First-principles data

barium-doped ZrO2, monoclinic P21/c polymorph, 3.12% cation-site substitution, 1.56% of O sites vacant as compensation, clamped to the polar phase's (001) plane at 0% biaxial strain, in its own lowest orientation, one quasi-random Zr31BaO63 cell; r2SCAN+rVV10 (remark: not checked against measurements); energy relative to the polar orthorhombic Pca2_1 film -17.1 meV per formula unit
antipolar orthorhombic (Pbca) ZrO2 with Y on 6.25% of the cation sites and compensating vacancies on 1.56% of the O sites, clamped to the polar phase's (001) plane at +2% biaxial strain, in its own lowest orientation, one quasi-random Zr30Y2O63 cell; r2SCAN+rVV10 (remark: not checked against measurements); energy relative to the polar orthorhombic Pca2_1 film -17.8 meV per formula unit
Si-doped antipolar orthorhombic Pbca Hf0.5Zr0.5O2 with 6.25% of the cation sites occupied by Si, clamped to the polar phase's (001) plane at -3% biaxial strain, in its own lowest orientation, one quasi-random Hf15Zr15Si2O64 cell; HSE06 on r2SCAN+rVV10 geometries (remark: not checked against measurements); energy relative to the polar orthorhombic Pca2_1 film -16.6 meV per formula unit
m-phase Hf0.5Zr0.5O2 (P21/c) with a germanium content of 6.25% of all cations, clamped to the polar phase's (111) plane at -1% biaxial strain, in its own lowest orientation, one quasi-random Hf15Zr15Ge2O64 cell; HSE06 on r2SCAN+rVV10 geometries (remark: not checked against measurements; the monoclinic phase is strongly distorted); energy relative to the polar orthorhombic Pca2_1 film -30.2 meV per formula unit
ZrO2 + 6.25 at.% Gd (cation basis), orthorhombic Pbca, antipolar, with 1.56% of O sites empty to balance the dopant charge, clamped to the polar phase's (111) plane at -2% biaxial strain, in its own lowest orientation, one quasi-random Zr30Gd2O63 cell; HSE06 on r2SCAN+rVV10 geometries (remark: not checked against measurements; the polar phase is strongly distorted); energy relative to the polar orthorhombic Pca2_1 film 4.1 meV per formula unit
scandium-doped Hf0.5Zr0.5O2, monoclinic P21/c polymorph, 6.25% cation-site substitution, 1.56% of O sites vacant as compensation, clamped to the polar phase's (001) plane at +3% biaxial strain, in its own lowest orientation, one quasi-random Hf15Zr15Sc2O63 cell; r2SCAN+rVV10 (remark: not checked against measurements); energy relative to the polar orthorhombic Pca2_1 film -104.3 meV per formula unit
titanium-doped tetragonal-phase Hf0.5Zr0.5O2 (P42/nmc), doping level 6.25% of cation sites, clamped to the polar phase's (111) plane at -3% biaxial strain, in its own lowest orientation, one quasi-random Hf15Zr15Ti2O64 cell; r2SCAN (remark: the same calculation in r2SCAN+rVV10 missed its lab check; the tetragonal cell is distorted, and is tetragonal only on average); energy relative to the polar orthorhombic Pca2_1 film -32.5 meV per formula unit
polar orthorhombic (Pca21) ZrO2, clamped to the polar phase's (111) plane at +3% biaxial strain, in its own lowest orientation; r2SCAN+rVV10 (remark: not checked against measurements); energy relative to the polar orthorhombic Pca2_1 film 0.0 meV per formula unit
calcium-doped ZrO2, monoclinic P21/c polymorph, 3.12% cation-site substitution, 1.56% of O sites vacant as compensation, clamped to the polar phase's (111) plane at +2% biaxial strain, in its own lowest orientation, one quasi-random Zr31CaO63 cell; r2SCAN+rVV10 (remark: not checked against measurements); energy relative to the polar orthorhombic Pca2_1 film -7.9 meV per formula unit
titanium-doped tetragonal-phase ZrO2 (P42/nmc), doping level 6.25% of cation sites, clamped to the polar phase's (001) plane at -1% biaxial strain, in its own lowest orientation, one quasi-random Zr30Ti2O64 cell; r2SCAN+rVV10 (remark: this method missed its lab check); energy relative to the polar orthorhombic Pca2_1 film 19.3 meV per formula unit
Pca2₁ Hf0.5Zr0.5O2 with 3.12% Ca on cation sites, compensated by vacancies on 1.56% of O sites, clamped to the polar phase's (001) plane at -2% biaxial strain, in its own lowest orientation, one quasi-random Zr16Hf15CaO63 cell; LDA (remark: not checked against measurements); energy relative to the polar orthorhombic Pca2_1 film -25.4 meV per formula unit
Hf0.5Zr0.5O2 in the tetragonal P42/nmc structure with La replacing 6.25% of the cations, charge-balanced by vacancies on 1.56% of the O sites, clamped to the polar phase's (111) plane at +1% biaxial strain, in its own lowest orientation, one quasi-random Hf15Zr15La2O63 cell; HSE06 on r2SCAN+rVV10 geometries (remark: the same calculation in r2SCAN+rVV10 missed its lab check; the tetragonal cell is distorted, and is tetragonal only on average); energy relative to the polar orthorhombic Pca2_1 film 10.9 meV per formula unit